Calculated properties

| Crystal | Symmetry | Method | Result |
|---|---|---|---|
| La4AlTe3 | P2/c | r2SCAN+rVV10 | electron occupation of the 5d subshell per lanthanum atom 2.1; occupied La 5d band centre relative to EF -2.39 eV; electron occupation of the 4f subshell per lanthanum atom 0.1; occupied La 4f band centre relative to EF -1.99 eV; electron occupation of the 3p subshell per aluminum atom 2.3; occupied Al 3p band centre relative to EF -0.73 eV |
| La2Fe2O5S2 | C2/m | DFT-r2SCAN | electron occupation of the 2p subshell per oxygen atom 4.9; occupied O 2p band centre relative to the VBM -2.52 eV; electron occupation of the 3p subshell per sulfur atom 4.3; occupied S 3p band centre relative to the VBM -2.46 eV |
| PtAg6 | R-3m | DFT-r2SCAN | electron occupation of the 5d subshell per platinum atom 9.4; occupied Pt 5d band centre relative to EF -2.26 eV; electron occupation of the 4d subshell per silver atom 9.9; occupied Ag 4d band centre relative to EF -4.66 eV |
| Pd7GeAs2 | I4/mmm | DFT-r2SCAN | electron occupation of the 4s subshell per arsenic atom 1.6; occupied As 4s band centre relative to EF -12.34 eV; electron occupation of the 4p subshell per arsenic atom 3.5; occupied As 4p band centre relative to EF -4.96 eV |
| La2Pd3PtZn4 | P-4m2 | DFT-r2SCAN | electron occupation of the 5d subshell per lanthanum atom 2.2; occupied La 5d band centre relative to EF -2.59 eV; electron occupation of the 4f subshell per lanthanum atom 0.2; occupied La 4f band centre relative to EF -2.06 eV; electron occupation of the 4d subshell per palladium atom 9.5; occupied Pd 4d band centre relative to EF -3.29 eV |
| Fe2MoSi | P4/mmm | DFT-r2SCAN | electron occupation of the 3d subshell per iron atom 6.8; occupied Fe 3d band centre relative to EF -2.69 eV; electron occupation of the 4d subshell per molybdenum atom 5.4; occupied Mo 4d band centre relative to EF -2.75 eV; electron occupation of the 3p subshell per silicon atom 3.0; occupied Si 3p band centre relative to EF -4.82 eV |
| Y5SiBi4 | I4/m | r2SCAN+rVV10 | electron occupation of the 4d subshell per yttrium atom 1.9; electron occupation of the 3p subshell per silicon atom 3.3; occupied Si 3p band centre relative to EF -1.02 eV; electron occupation of the 6s subshell per bismuth atom 1.6; occupied Bi 6s band centre relative to EF -10.35 eV; electron occupation of the 6p subshell per bismuth atom 3.8 |
| TiNiCu | Pnma | DFT-r2SCAN | electron occupation of the 3d subshell per titanium atom 3.0; occupied Ti 3d band centre relative to EF -2.28 eV; electron occupation of the 3d subshell per nickel atom 8.8; occupied Ni 3d band centre relative to EF -2.08 eV; electron occupation of the 3d subshell per copper atom 9.7; occupied Cu 3d band centre relative to EF -3.58 eV |
| Cs2Pt(CN)4 | Imma | DFT-r2SCAN | electron occupation of the 2p subshell per nitrogen atom 3.7; occupied N 2p band centre relative to the VBM -2.54 eV |
| Sr2PtZn4Ge3 | P-4m2 | DFT-r2SCAN | electron occupation of the 5d subshell per platinum atom 9.4; occupied Pt 5d band centre relative to EF -3.06 eV; electron occupation of the 3d subshell per zinc atom 10; occupied Zn 3d band centre relative to EF -7.64 eV; electron occupation of the 4s subshell per germanium atom 1.7; occupied Ge 4s band centre relative to EF -8.71 eV |
| Sc4GeSe3 | I4/mmm | DFT-r2SCAN | electron occupation of the 3d subshell per scandium atom 1.9; occupied Sc 3d band centre relative to EF -3.17 eV; electron occupation of the 4s subshell per germanium atom 1.4; occupied Ge 4s band centre relative to EF -8.97 eV; electron occupation of the 4p subshell per germanium atom 3.4; occupied Ge 4p band centre relative to EF -2.34 eV |
| CuMn5(PO4)6 | P1 | r2SCAN+U | electron occupation of the 2p subshell per oxygen atom 5.0; occupied O 2p band centre relative to the VBM -3.75 eV |
| YAuSnSe3 | Pnma | r2SCAN+rVV10 | electron occupation of the 4d subshell per yttrium atom 1.7; electron occupation of the 5d subshell per gold atom 9.6; occupied Au 5d band centre relative to the VBM -4.46 eV; electron occupation of the 5s subshell per tin atom 1.8; occupied Sn 5s band centre relative to the VBM -6.48 eV; electron occupation of the 5p subshell per tin atom 1.9 |
| Na2Dy2B2TeO10 | P21/c | DFT-r2SCAN | electron occupation of the 5p subshell per tellurium atom 1.3; occupied Te 5p band centre relative to the VBM -5.47 eV; electron occupation of the 2p subshell per oxygen atom 5.0; occupied O 2p band centre relative to the VBM -2.29 eV |
| CaAuIn | P-6m2 | DFT-r2SCAN | electron occupation of the 5d subshell per gold atom 9.7; occupied Au 5d band centre relative to EF -4.52 eV; electron occupation of the 5s subshell per indium atom 1.5; occupied In 5s band centre relative to EF -5.53 eV; electron occupation of the 5p subshell per indium atom 2.8; occupied In 5p band centre relative to EF -2.10 eV |
| Na3NiMn3S8 | R-3m | DFT-r2SCAN | electron occupation of the 3d subshell per nickel atom 8.5; occupied Ni 3d band centre relative to EF -2.75 eV; electron occupation of the 3d subshell per manganese atom 5.2; occupied Mn 3d band centre relative to EF -3.60 eV; electron occupation of the 3p subshell per sulfur atom 4.8; occupied S 3p band centre relative to EF -3.36 eV |
| AgSbBr4 | C2/c | r2SCAN+rVV10 | electron occupation of the 4d subshell per silver atom 9.9; occupied Ag 4d band centre relative to the VBM -2.50 eV; electron occupation of the 5s subshell per antimony atom 1.9; occupied Sb 5s band centre relative to the VBM -8.05 eV; electron occupation of the 5p subshell per antimony atom 2.2; electron occupation of the 4p subshell per bromine atom 5.4 |
| ZrPdGa | Pnma | DFT-r2SCAN | electron occupation of the 4p subshell per gallium atom 2.4; occupied Ga 4p band centre relative to EF -3.02 eV |
| PtAg | Pmmn | DFT-r2SCAN | electron occupation of the 5d subshell per platinum atom 9.1; occupied Pt 5d band centre relative to EF -2.83 eV; electron occupation of the 4d subshell per silver atom 9.9; occupied Ag 4d band centre relative to EF -4.55 eV |
| La2C2Te | C2/c | DFT-r2SCAN | electron occupation of the 5d subshell per lanthanum atom 1.9; occupied La 5d band centre relative to EF -3.11 eV; electron occupation of the 4f subshell per lanthanum atom 0.2; occupied La 4f band centre relative to EF -2.27 eV; electron occupation of the 2p subshell per carbon atom 3.0; occupied C 2p band centre relative to EF -4.43 eV |
| Rb2LiNd(BO3)2 | Pbcm | DFT-r2SCAN | electron occupation of the 2p subshell per oxygen atom 5.0; occupied O 2p band centre relative to the VBM -2.07 eV |
| IrCuZnGa | F-43m | DFT-r2SCAN | electron occupation of the 5d subshell per iridium atom 8.4; occupied Ir 5d band centre relative to EF -2.99 eV; electron occupation of the 3d subshell per copper atom 9.8; occupied Cu 3d band centre relative to EF -3.55 eV; electron occupation of the 3d subshell per zinc atom 10; occupied Zn 3d band centre relative to EF -7.80 eV |
| CrVO4-type thallium(III) phosphate | - | DFT-r2SCAN | electron occupation of the 6s subshell per thallium atom 0.7; occupied Tl 6s band centre relative to the VBM -6.31 eV; electron occupation of the 6p subshell per thallium atom 0.7; occupied Tl 6p band centre relative to the VBM -4.51 eV; electron occupation of the 3p subshell per phosphorus atom 1.1; occupied P 3p band centre relative to the VBM -5.01 eV |
| NbVMnNi9 | R3m | DFT-r2SCAN | electron occupation of the 3d subshell per nickel atom 8.8; occupied Ni 3d band centre relative to EF -2.30 eV |